First-principles data

formula; space group; case; method; remark; result
FeCo3Si2; C2/m; C2/m order with 47% unlike pairs; HSE06 hybrid DFT; -; calculated band gap 0.0 eV
Cu2CrGeSe4; I-42m; -; PBEsol+DMFT; -; "largest lasting moment of a d shell in the paramagnet 4.277 μB; largest instantaneous moment of a d shell 4.371 μB"
Ba2LaTaO6; R-3, no. 148; +0.75% axial strain in the [1-100] direction; r2SCAN meta-GGA; doubtful; mean electron mass 0.77 m_e
VNiBi; P6_3/mmc, no. 194; -; DFT (PBEsol); not the ground state; "density of states within about 0.4 eV of the Fermi level 1.083 states/eV per atom; spin polarisation near the Fermi level 15.90 %; shear modulus (Hill average) 37.78 GPa; Young's modulus (Hill average) 103.6 GPa; highest zone-centre vibration of the computed cell 220.9 cm⁻¹; largest spin moment on one atom 1.104 μB"